DFT results

[r2SCAN+D3(BJ)] TaTiS3Te [P3m1, #156], P = 0.5 GPa: electronic DOS in a window of about ±0.2 eV centered on the Fermi energy = 0.487 states/eV per atom